First-principles data

r2SCAN run on interstitial H near the interface of nitrided SiO2 on 4H-SiC(11-20), 1.5 Å into the 4H-SiC from interface 2, bonded to 1 N at charge +1, bonded to 2 Si at charge -1 (remark: one site in one model; its depth differs with its charge; the same calculation in HSE06 missed its lab check) finished: (+1/-1) charge transition level above the VBM of 4H-SiC = 1.61 eV